Simulation summary

Within r2SCAN, hexagonal Tm5Ge3C (P6_3/mcm) is found to have a bulk resistivity times mean free path along the axis where the product is largest of 61.6 ×10⁻¹⁶ Ω m².

Sc4CoRu2Sn (R-3m) was studied in r2SCAN, where its bulk resistivity times mean free path along the axis where the product is largest equals 164 ×10⁻¹⁶ Ω m².

Sc2Co12P7 (P-6) was studied in r2SCAN, where its bulk resistivity times mean free path along the axis where the product is largest equals 77.9 ×10⁻¹⁶ Ω m² and its transport spin polarization Pt equals 35 %.

Ba3Mg4Sn4 (Immm) was studied in r2SCAN, where its bulk resistivity times mean free path along the axis where the product is largest equals 602 ×10⁻¹⁶ Ω m².

Within r2SCAN, orthorhombic NaAu2Ga4 (Pnma) is found to have a bulk resistivity times mean free path along the axis where the product is largest of 32.1 ×10⁻¹⁶ Ω m².

orthorhombic LaScSi4 (Pbam) was studied in r2SCAN, where its bulk resistivity times mean free path along the axis where the product is largest equals 36.9 ×10⁻¹⁶ Ω m².

ScInSn (Cmcm) was studied in r2SCAN, where its bulk resistivity times mean free path along the axis where the product is largest equals 19.6 ×10⁻¹⁶ Ω m².

hexagonal BaLa2Zn6 (P6/mmm) was studied in r2SCAN, where its bulk resistivity times mean free path along the axis where the product is largest equals 19.2 ×10⁻¹⁶ Ω m².

Within r2SCAN, monoclinic Zr2GaSi (P2_1/m) is found to have a bulk resistivity times mean free path along the axis where the product is largest of 35.4 ×10⁻¹⁶ Ω m².

orthorhombic YCoGa4 (Cmcm) was studied in r2SCAN, where its bulk resistivity times mean free path along the axis where the product is largest equals 34.2 ×10⁻¹⁶ Ω m².

tetragonal Ca2In9Sn (P4/mmm) was studied in r2SCAN, where its bulk resistivity times mean free path along the axis where the product is largest equals 18.1 ×10⁻¹⁶ Ω m².

Within r2SCAN, rhombohedral CaHf4S8 (R-3m) is found to have a bulk resistivity times mean free path along the axis where the product is largest of 130 ×10⁻¹⁶ Ω m².

Ca2MgZn3In4 (P-4m2) was studied in r2SCAN, where its bulk resistivity times mean free path along the axis where the product is largest equals 26.8 ×10⁻¹⁶ Ω m².

Within r2SCAN, monoclinic Ba2Pd6AuSi (C2/m) is found to have a bulk resistivity times mean free path along the axis where the product is largest of 34.2 ×10⁻¹⁶ Ω m².

monoclinic Ag3Au6Al (P2_1/m) was studied in r2SCAN, where its bulk resistivity times mean free path along the axis where the product is largest equals 14.4 ×10⁻¹⁶ Ω m².

orthorhombic Ni3VTe2S2 (Cmm2) was studied in r2SCAN, where its bulk resistivity times mean free path along the axis where the product is largest equals 39.4 ×10⁻¹⁶ Ω m² and its transport spin polarization Pt equals 6 %.